Simulation summary

B3LYP-D4/C-PCM predicts that the aqueous species Si(OH)F2–CH2SiH3 (before reaction begins at the bond denoted by the dash) has an interatomic distance r(Si-C) for the bond to the departing group of 1.821 angstrom.